{"compound": "scandium tantalate", "space_group": "#15", "method": "RPBE", "remark": "doubtful: it includes the strain energy of another functional's geometry", "enthalpy of formation [eV atom⁻¹]": -2.92}